Simulation summary

We ran r2SCAN+rVV10 on ML GeSe (structure type: SnS) (at +2% biaxial strain, uniform polarization reversal at fixed lattice, s is the path length over all atoms) (remark: not checked against measurements) and found that its metal polar displacement (armchair, s = 0.2 Å) is 0.55 Å, its metal polar displacement (armchair, s = 0.45 Å) is 0.39 Å, its metal polar displacement (armchair, s = 0.68 Å) is 0.23 Å, its metal polar displacement (armchair, s = 1.06 Å) is 0.03 Å and its metal polar displacement (armchair, s = 1.31 Å) is 0.00 Å.

When a C atom (in C10H9Ru; bonded to H, 2 C and Ru; one of 9 alike) of reacted RuCp2 (split into C10H9Ru (on Co) and H (on Co)) on bare Co(0001) slab (coverage 1.19 per nm²) is calculated with r2SCAN on r2SCAN+rVV10 geometries (remark: other products may be lower; the hole is probably overscreened in this small cell; a charge-transfer final state, so the main line may lie higher), the Bader charge of C with the core hole (hole charge included) is -1.24 e and the Bader electrons gained by the adsorbate upon core-hole creation (overestimates the charge transfer) is 0.57.

When the Si(OH)₂O(SiH₂O)₂ ring + HF₂⁻ reaction (aqueous, Si-O cleavage at Si(OH)₂-O, strained SiO₂ cluster model) (3 further explicit waters, etchant at 1 mol/L, associative path) is calculated with ωB97M-V/SMD//B3LYP-D4 (remark: this method missed its lab check), the ΔG‡(25 °C, largest rise from reactants or any earlier minimum) is 38.4 kJ/mol, the log10 of the pseudo-first-order Eyring rate constant per bond in s⁻¹ at 25 °C and 1 mol/L etchant is 6.1 and the log_10 of the per-bond second-order Eyring rate constant (M⁻¹ s⁻¹) at 25 °C in the dilute limit is 6.1.

We ran r2SCAN-D4//ωB97X-D3(BJ) on the gas-phase dissociative ionization e⁻ + ZrCl3(OSiH3) → ZrCl3⁺ + SiH3O + 2 e⁻ (remark: not checked against measurements) and found that its thermodynamic energy threshold E_thr at 0 K is 13.31 eV.

When YRh2Si [P63/mmc] (r2SCAN structure) is calculated with HSE06 + Boltzmann transport with a constant mean free path (remark: the same calculation in r2SCAN missed its lab check; so anisotropic that a polycrystal's value can lie far from the mean), the apparent carrier concentration from the magnitude of the mean Hall coefficient at 295 K is 0.614 ×10²² cm⁻³.

When an ordered monolayer of the alkyne C8H6 (Si-H* + R-C≡CH → Si-CH=CHR*, R = phenyl) on Si(100)-(2×1):H with one H per dimer Si (3.38 molecules per nm², 2 per cell) is calculated with rev-vdW-DF2 (remark: this kind of calculation missed its lab check; such tilts were far too large), the average inclination of the tails to the substrate normal is 27 degrees.

We ran DFT-r2SCAN on wurtzite AlN with In on 8.33% of the cation sites, with the dopants filling whole columns along c (stress-free, Al44In4N48 cell) and found that its stiffened longitudinal acoustic velocity along c is 10.34 km s⁻¹.

We ran PBE0-D3(BJ)//ωB97X-D3(BJ) on the unimolecular gas-phase decomposition of V(SH)₄ to V(SH)₃ + SH (remark: not checked against measurements) and found that its BDE at 0 K is 2.56 eV.